Simulation summary

- InMg2NaSe4(100) surface (space group I-42m), thickness t = 6.2 Å: BEEF-vdW electron affinity 4.3 eV
- Ni2TiZrGe2(11-20) surface (space group R3m), thickness t = 8.1 Å: r2SCAN+rVV10 electron affinity 4.0 eV
- Cr2TeO6(001) surface (space group P42/mnm), thickness t = 18.3 Å: HSE06 electron affinity 5.7 eV
- Sn2CaTe3(100) surface (space group Immm), thickness t = 11.2 Å: HSE03 electron affinity 3.7 eV
- RbSnCl2I (space group P-1), (110) surface, 9.2 Å film: r2SCAN electron affinity 2.8 eV
- monoclinic NiMnLa2O6(010) surface, thickness t = 8.1 Å: HSE06 electron affinity 4.2 eV
- CdMg2S2Se(010) surface (space group Cmc21), thickness t = 7.1 Å: LDA electron affinity 4.0 eV
- InAlTe2 (space group R3m), (11-20) surface, 10.1 Å film: r2SCAN+SOC electron affinity 4.4 eV
- PtK2H4(100) surface (space group P42/mnm), thickness t = 11.1 Å: HSE06 electron affinity 1.3 eV
- GaTeSiAs (space group P3m1), two-dimensional structure, 4 layers thick: optB86b-vdW (remark: doubtful) electron affinity 5.1 eV
- BiBaLi(100) surface (space group P4/nmm), thickness t = 14.9 Å: PBEsol electron affinity 2.1 eV
- CdKRbO2(110) surface (space group I4mm), thickness t = 11.3 Å: LDA electron affinity 2.4 eV
- rubidium nickel tribromide (RbNiBr3) (space group P63/mmc), (11-20) face, thickness t = 10.9 Å: HSEsol (remark: not the ground state) electron affinity 3.9 eV
- La2PAs (space group R-3m), (11-20) surface, 4.3 Å film: HSEsol (remark: doubtful: this k-mesh is coarse for a metal) electron affinity 2.4 eV
- PbCa2Br6(10-10) surface (space group P-31m), thickness t = 6.3 Å: LDA electron affinity 3.2 eV
- anatase titanium dioxide(101) surface (space group I41/amd), thickness t = 3.5 Å: HSE12s electron affinity 4.0 eV [experiment: TiO2 (anatase, I41/amd): electron affinity = 3.9 eV]